wurtzite ZnO with Mg on 66.7% of the cation sites, (0001) film at -1% biaxial strain, one quasi-random Mg32Zn16O48 cell, single domain by PBEsol (remark: the same calculation in r2SCAN+rVV10 missed its lab check) -> piezoelectric constant d33,f of a clamped film (along its normal) 7.79 pm/V
copper dialuminide (#140), niobium-for-aluminum substitution (NbAl) by PBEsol (remark: not checked against measurements) -> formation energy relative to that of Nb's most stable site (extreme Cu-rich limit, where a native defect costs no energy) 0.00 eV, formation energy relative to that of Nb's most stable site (extreme Al-rich limit, where a native defect costs no energy) 0.00 eV, formation energy relative to that of Nb's most stable site (chemical potentials midway between their two extremes) 0.00 eV
F-terminated Si(100)-(2×1) (one F per dimer atom), Zr atom (in Cl3Zr; bonded to 3 Cl, and to 3 F of the surface) of reacted ZrCl4 (split into Cl3FZr (with F from the slab, on F) and Cl (on Si)), coverage 0.85 per nm² by PBEsol ΔSCF on r²SCAN+rVV10 geometries (remark: its lab check passed, but had no case like this; its calibration, in a metal, may not carry over; other products may be lower; less sure, as electrons probably drifted into a level that the hole pulls down; less sure for a transition metal in a compound) -> core-level Zr 3d5/2 binding energy (from the vacuum level of the adsorbate-free surface, calibrated to one measured line) 188.03 eV
H adsorbed on clean AlN(10-10), coverage 19.4 nm⁻², reaction 1/2 H2(g) → H(surface), 0.93 nm² cell by r²SCAN+rVV10 (remark: not checked against measurements; a rebuilt layer, which a real surface needn't reach) -> mean reaction energy (from zero up to this coverage) -0.40 eV, mean reaction energy (from 13.0 per nm² up to this coverage) 0.50 eV
monoclinic (P21/c) ZrO2 with La on 3.12% of the cation sites and Cl on 1.56% of the anion sites, stress-free, one quasi-random Zr31LaO63Cl cell by r²SCAN+rVV10 (remark: not checked against measurements) -> shortest edge of the pseudocubic cell 5.156 Å, middle edge of the pseudocubic cell 5.278 Å, longest edge of the pseudocubic cell 5.280 Å
a-Si$_{3}$N$_{4}$ slab terminated by NH$_{2}$ (4.3 nm⁻²) and NH (4.3 nm⁻²), tetrakis(dimethylamido)hafnium adsorbed on a full inhibitor layer of acetic acid (bound by AcOH + NH2* → C2H3O2* + NH3; 4.3 per nm²), 1.16 nm² cell, gas at 10 Pa by transition-state theory on optB88-vdW//r²SCAN+rVV10 (remark: not checked against measurements; one patch of a glass that a learned potential made; the slab has a lower form; with estimated vibrations) -> log10 of the equilibrium fractional coverage by the intact molecule, ignoring reactions (250 °C) -5.6
Mg2Rh (I4/mmm), (001) top surface, current along [100], single crystal with fully diffuse surfaces by r²SCAN + a Boltzmann size-effect model (remark: not checked against measurements; its bulk resistivity comes from a calculation that missed its lab check) -> thin-film resistivity at 295 K (5 nm thick) 18.8 μΩ cm, thin-film resistivity at 295 K (10 nm thick) 13.7 μΩ cm, thin-film resistivity at 295 K (20 nm thick) 10.5 μΩ cm
hexagonal boron nitride, calcium-for-boron substitution (CaB), with the pure elements as reservoirs by HSE06 (remark: not checked against measurements) -> formation energy with Fermi level in mid gap 5.88 eV, most stable charge with Fermi level in mid gap -1 e, formation energy with Fermi level at valence band top (charge +1) 5.04 eV, formation energy with Fermi level at valence band top (charge 0) 6.34 eV, formation energy with Fermi level at valence band top (charge -1) 8.64 eV
molybdenum (#229), boron interstitial defect (B$_\text{i}$), most stable site, B next to 6 Mo, B taken from α-rhombohedral B by r²SCAN+rVV10 on rescaled r²SCAN geometries (remark: the same calculation in r2SCAN missed its lab check on heats of solution) -> solution energy (without zero-point energy) 1.76 eV
bimolecular gas-phase exchange TiF$_{4}$ + BCl$_{3}$ → TiClF$_{3}$ + BCl$_{2}$F by CCSD(T)//ωB97X-D3(BJ) (remark: not checked against measurements) -> reaction enthalpy at 298 K -36.4 kJ/mol
aqueous Si(NH$_{2}$)$_{2}$(OH)-OSiH$_{3}$ + HF + H$_{3}$O⁺ reaction (Si–O cleavage, silicon oxynitride cluster model), 3 further explicit waters, etchant at 1 mol/L, its parts already together, associative path by PBE0-D3(BJ)/SMD//B3LYP-D4 (remark: this method missed its lab check; in ωB97M-V/SMD it lies below a neighboring minimum, so is no barrier from that side) -> Gibbs energy of the fourth transition state relative to the separated reactants (2 H transfers, 25 °C) -78.7 kJ/mol, Gibbs energy of the fifth transition state relative to the separated reactants (H transfer, 25 °C) -78.7 kJ/mol
H interstitial near the SiO$_{2}$/Si(001) interface (model 3), 5.6 Å into the amorphous SiO2 from interface 1, bonded to 1 O at charge +1, bonded to 1 Si at charge -1, Fermi level at the VBM of Si, against H2 molecules by r2SCAN (remark: one site in one model; its depth differs with its charge; not checked against measurements) -> formation energy (charge -1) 2.43 eV
bare W(110), reaction Mo(cht)(CO)3 → Mo(cht)(CO)2* + CO* (Mo(cht)(CO)3 = tricarbonyl(cycloheptatriene)molybdenum) at a full inhibitor layer of bis(dimethylamino)dimethylsilane (bound by SiMe2(NMe2)2 → SiC4H12N* + C2H6N*; 1.3 per nm²), 1.48 nm² cell, gas at 10 Pa by transition-state theory on r²SCAN+rVV10 (remark: not checked against measurements; a spectator ligand has slipped on or left its metal; from a constrained structure, not a true saddle; the inhibitors move aside, over an unknown barrier; the rate leaves out the wait in a deeper state, so may be far too fast; the top may be a constrained point on the way into the layer; with estimated vibrations) -> log10 of the reverse rate constant in s⁻¹ (250 °C) -22.7
bare NiO(100), etch step CH3Cl(g) → CH3 (on 1 Ni) + Cl (on 1 Ni) (CH3Cl breaking its C-Cl bond), 1.38 nm² cell by r²SCAN+rVV10 (remark: a structure isn't fully relaxed; its electronic state is in doubt; no Hubbard U) -> Bader charge of the reacting Ni atom at the transition state 1.27 e, Bader charge of the reacting O atom at the transition state -1.15 e, Bader charge of the reacting C atom at the transition state -0.08 e, Bader charge of the reacting Cl atom at the transition state -0.61 e
α-quartz SiO2 (P3221), interstitial B by r²SCAN with HSE06 band edges (remark: a lower state may be missing; the host's gap may be too narrow) -> transition level above valence band (+1/-1) 4.82 eV, transition level below conduction band (+1/-1) 2.98 eV, transition level above valence band (-1/-2) 7.37 eV, transition level below conduction band (-1/-2) 0.42 eV
gas-phase reaction [Hf(iPr)4]2 → 2 Hf(iPr)4 by ωB97M(2)//PBE0-D3(BJ) (remark: not checked against measurements; the dimer is a loose pair) -> dissociation enthalpy at 298 K 32.5 kJ/mol